Computed values

r2SCAN meta-GGA gives hexagonal AlMoB$_4$ (P6/mmm) a near-Fermi-level density of states (DOS, window half-width ≈ 0.2 eV) of 0.368 states/eV per atom, a Drude plasma energy ħω_p averaged over directions of 5.828 eV, an ab-plane unscreened plasma frequency of 5.692 eV, a ħω_p,c of 6.091 eV, an orientationally averaged ρλ figure of merit of 9.105 10⁻¹⁶ Ω m² and a product of resistivity and electron mean free path in the ab plane of 9.266 10⁻¹⁶ Ω m².
DFT (PBEsol) predicts that cubic GaAlV$_6$ (Pm$\bar{3}$) has a near-Fermi-level density of states (DOS, window half-width ≈ 0.2 eV) of 1.836 states/eV per atom.
TM gives tetragonal GaAgAu$_5$ (P4/mmm) (remark: doubtful) a near-Fermi-level density of states (DOS, window half-width ≈ 0.2 eV) of 0.347 states/eV per atom.
r2SCAN+rVV10+SOC predicts that trigonal Pt$_3$TeS$_3$Se$_2$ (P3m1) has a near-Fermi-level density of states (DOS, window half-width ≈ 0.2 eV) of 0.114 states/eV per atom.
WC gives gamma′-Ni$_4$N (+2.4% (001) biaxial strain, out-of-plane dimension fixed) a near-Fermi-level density of states (DOS, window half-width ≈ 0.2 eV) of 1.733 states/eV per atom, a spin polarization near the Fermi level of -50.77 %, a largest single-site spin moment (m$_{max}$) of 0.683 μB, an energy difference ΔE with respect to the unstrained lattice of 19.39 meV per atom and an average in-plane stress (tensile positive) of 11.10 GPa.
HLE17 gives orthorhombic Ga$_2$Co$_3$Ge$_2$ (Immm) a near-Fermi-level density of states (DOS, window half-width ≈ 0.2 eV) of 0.573 states/eV per atom.
r2SCAN meta-GGA gives BiCu2Sn4 (R-3m) (remark: doubtful) a near-Fermi-level density of states (DOS, window half-width ≈ 0.2 eV) of 0.428 states/eV per atom.
WC gives tetragonal GaHf$_2$Sb$_3$ (P$\bar{4}$m2) (at p = 6 GPa) a near-Fermi-level density of states (DOS, window half-width ≈ 0.2 eV) of 0.343 states/eV per atom.
HSE06 hybrid DFT predicts that trigonal Sn$_2$TiSc$_3$N$_2$ (P3m1) has a near-Fermi-level density of states (DOS, window half-width ≈ 0.2 eV) of 0.313 states/eV per atom.
DFT (PBEsol) gives cubic Ba$_2$SbO$_6$ (Fm$\bar{3}$m) (remark: doubtful: a missing or small moment may come from starting with too little spin, or none) a near-Fermi-level density of states (DOS, window half-width ≈ 0.2 eV) of 1.421 states/eV per atom.
mBEEF gives trigonal Ga$_3$PSb$_2$ (P3m1) (at p = 1 GPa) (remark: doubtful: the cell isn't fully relaxed) a near-Fermi-level density of states (DOS, window half-width ≈ 0.2 eV) of 0.028 states/eV per atom.
HSE12s gives rhombohedral Ga$_2$Zn$_2$Pt$_2$Mg (R$\bar{3}$m) a near-Fermi-level density of states (DOS, window half-width ≈ 0.2 eV) of 0.197 states/eV per atom.